KZnC$_3$Sb (P$\bar{3}$m1, No. 164) by r2SCAN+rVV10 → density ρ 3.94 g/cm^3, E$_{hull}$ (compound itself excluded from the hull) 71 meV per atom, atomization energy per atom 4.93 eV/atom, N(E$_F$) 0.23 per eV per atom
Zr2HCl2 (C2/m) by optB86b-vdW → cell volume per atom 17.9 A^3/atom
RbAc$_2$CuTeSe$_3$ (Cmcm, No. 63) by DFT (r2SCAN) → ΔE$_f$ -1.74 eV/atom
HgHfS$_3$ (C2/m, No. 12) by r2SCAN+rVV10 → cell volume per atom 23.5 A^3/atom
CuAlSn$_2$P$_4$ (I$\bar{4}$, No. 82), gap: HSE06, wavelength: 589, thickness: 100 by DFT (r2SCAN) → calculated Kane energy E$_P$ of the lowest direct interband transition 5.12 eV
Zr2Nb5Zn (P4mm) by DFT (r2SCAN) → ΔE$_f$ -0.03 eV/atom
scandium bromide (P$\bar{3}$1m, No. 162) by r2SCAN+D4 → density ρ 3.84 g/cm^3, E$_{hull}$ (compound itself excluded from the hull) -339 meV per atom; vs experiment: ScBr3 (R-3): density 3.914 g/cm³
Li$_2$V$_3$Os$_3$ (R32, No. 155) by DFT (r2SCAN) → cell volume per atom 12.8 A^3/atom